| Compound | Method | Shortest Cu-Cu distance [Å] |
|---|---|---|
| the Σ21 (4-21)[11-2] symmetric tilt grain boundary in fcc Cu | DFT-r2SCAN | 2.29 |